We ran DFT (r2SCAN) on Y₂InTe₆ (I4/mmm) and found that its hyperbolic window width ΔE is 1.68 eV, its chroma in the L*a*b* color space is 18, its perceptual lightness L* is 66, its redness (a*) is 18, its b* value is -1 and its plasma energy (minimum over polarisation directions) is 0.25 eV.

When BaGe₃ (P6₃/mmc) is calculated with DFT (r2SCAN), the hyperbolic window width ΔE is 1.34 eV, the chroma in the L*a*b* color space is 1, the perceptual lightness L* is 77, the redness (a*) is 0.00, the b* value is -1 and the plasma energy (minimum over polarisation directions) is 2.64 eV.

When SrPdCd₂ (Cmcm) is calculated with DFT (r2SCAN), the hyperbolic window width ΔE is 0.00 eV, the chroma in the L*a*b* color space is 12, the perceptual lightness L* is 84, the redness (a*) is 4, the b* value is 12 and the plasma energy (minimum over polarisation directions) is 3.60 eV.

When Pt2ScTe4I (P3m1) is calculated with r²SCAN+rVV10, the hyperbolic window width ΔE is 0.05 eV, the chroma in the L*a*b* color space is 6, the perceptual lightness L* is 75, the redness (a*) is -5, the b* value is 3 and the plasma energy (minimum over polarisation directions) is 0.41 eV.

We ran DFT (r2SCAN) on BaHg₃Te (P4/nmm) and found that its hyperbolic window width ΔE is 0.00 eV, its chroma in the L*a*b* color space is 4, its perceptual lightness L* is 68, its redness (a*) is 2, its b* value is -3 and its solar absorptance of a flat surface is 63 %.

When ThSnAs (P4/nmm) is calculated with r²SCAN+rVV10, the hyperbolic window width ΔE is 0.00 eV, the chroma in the L*a*b* color space is 6, the perceptual lightness L* is 76, the redness (a*) is -6, the b* value is 2 and the plasma energy (minimum over polarisation directions) is 4.88 eV.

We ran DFT (r2SCAN) on Sn₃Sb₂Te₃ (Pm-3m) and found that its hyperbolic window width ΔE is 0.00 eV, its chroma in the L*a*b* color space is 2, its perceptual lightness L* is 90, its redness (a*) is -2, its b* value is -1 and its plasma energy (minimum over polarisation directions) is 4.22 eV.

We ran DFT (r2SCAN) on Sr₂CoScPO₃ (P4/nmm) and found that its hyperbolic window width ΔE is 0.55 eV, its chroma in the L*a*b* color space is 8, its perceptual lightness L* is 53, its redness (a*) is 2, its b* value is 8 and its plasma energy (minimum over polarisation directions) is 0.01 eV.

We ran DFT (r2SCAN) on InSn4 (Cmmm) and found that its hyperbolic window width ΔE is 0.00 eV, its chroma in the L*a*b* color space is 2, its perceptual lightness L* is 93, its redness (a*) is -1, its b* value is -2 and its plasma energy (minimum over polarisation directions) is 8.49 eV.

When CsZr₂Te₆ (Immm) is calculated with r²SCAN+rVV10, the hyperbolic window width ΔE is 1.12 eV, the chroma in the L*a*b* color space is 5, the perceptual lightness L* is 63, the redness (a*) is 4, the b* value is -4 and the plasma energy (minimum over polarisation directions) is 0.37 eV.

When SrMg₂Pd₂ (I4/mmm) is calculated with DFT (r2SCAN), the hyperbolic window width ΔE is 0.00 eV, the chroma in the L*a*b* color space is 10, the perceptual lightness L* is 84, the redness (a*) is 2, the b* value is 10 and the plasma energy (minimum over polarisation directions) is 5.09 eV.

We ran DFT (r2SCAN) on CaPt₂Al₂ (P4/nmm) and found that its hyperbolic window width ΔE is 0.00 eV, its chroma in the L*a*b* color space is 9, its perceptual lightness L* is 86, its redness (a*) is 0.00, its b* value is 9 and its plasma energy (minimum over polarisation directions) is 3.35 eV.

When Mg₃Cd (I4/mmm) is calculated with DFT (r2SCAN), the hyperbolic window width ΔE is 0.00 eV, the chroma in the L*a*b* color space is 1, the perceptual lightness L* is 95, the redness (a*) is 1, the b* value is 0.00 and the plasma energy (minimum over polarisation directions) is 7.25 eV.

When Li₂Hg₂In (P4/mbm) is calculated with DFT (r2SCAN), the hyperbolic window width ΔE is 0.00 eV, the chroma in the L*a*b* color space is 5, the perceptual lightness L* is 89, the redness (a*) is 4, the b* value is 3 and the plasma energy (minimum over polarisation directions) is 6.50 eV.

When ThAl₃C (Cmcm) is calculated with DFT (r2SCAN), the hyperbolic window width ΔE is 0.00 eV, the chroma in the L*a*b* color space is 3, the perceptual lightness L* is 82, the redness (a*) is 0.00, the b* value is 3 and the plasma energy (minimum over polarisation directions) is 3.32 eV.

We ran r²SCAN+rVV10 on YC (C2/m) and found that its hyperbolic window width ΔE is 0.00 eV, its chroma in the L*a*b* color space is 8, its perceptual lightness L* is 68, its redness (a*) is 6, its b* value is 5 and its plasma energy (minimum over polarisation directions) is 2.55 eV.

When Zr3NiO (Cmcm) is calculated with DFT (r2SCAN), the hyperbolic window width ΔE is 0.00 eV, the chroma in the L*a*b* color space is 6, the perceptual lightness L* is 78, the redness (a*) is 2, the b* value is 5 and the plasma energy (minimum over polarisation directions) is 2.92 eV.

We ran DFT (r2SCAN) on CaAuSb (P6₃mc) and found that its hyperbolic window width ΔE is 0.00 eV, its chroma in the L*a*b* color space is 5, its perceptual lightness L* is 80, its redness (a*) is -5, its b* value is 2 and its solar absorptance of a flat surface is 52 %.

We ran DFT (r2SCAN) on Al₆PbSi₄ (R-3c) and found that its hyperbolic window width ΔE is 0.00 eV, its chroma in the L*a*b* color space is 0.00, its perceptual lightness L* is 93, its redness (a*) is 0.00, its b* value is 0.00 and its plasma energy (minimum over polarisation directions) is 4.71 eV.

We ran DFT (r2SCAN) on Mg₅Pd (P4/mmm) and found that its hyperbolic window width ΔE is 0.00 eV, its chroma in the L*a*b* color space is 2, its perceptual lightness L* is 95, its redness (a*) is 1, its b* value is 2 and its plasma energy (minimum over polarisation directions) is 6.40 eV.

We ran DFT (r2SCAN) on Mg₆RhAl₂ (P-62m) and found that its hyperbolic window width ΔE is 0.00 eV, its chroma in the L*a*b* color space is 2, its perceptual lightness L* is 87, its redness (a*) is 2, its b* value is -2 and its plasma energy (minimum over polarisation directions) is 4.79 eV.

We ran DFT (r2SCAN) on MgHgIn (Pnma) and found that its hyperbolic window width ΔE is 0.00 eV, its chroma in the L*a*b* color space is 1, its perceptual lightness L* is 92, its redness (a*) is 0.00, its b* value is -1 and its plasma energy (minimum over polarisation directions) is 5.80 eV.

We ran DFT (r2SCAN) on Y₂Cu₂In (P4/mbm) and found that its hyperbolic window width ΔE is 0.00 eV, its chroma in the L*a*b* color space is 6, its perceptual lightness L* is 73, its redness (a*) is 6, its b* value is 0.00 and its plasma energy (minimum over polarisation directions) is 3.35 eV.

When VCoB (Pnma) is calculated with DFT (r2SCAN), the hyperbolic window width ΔE is 0.00 eV, the chroma in the L*a*b* color space is 2, the perceptual lightness L* is 82, the redness (a*) is 1, the b* value is 2 and the plasma energy (minimum over polarisation directions) is 3.16 eV.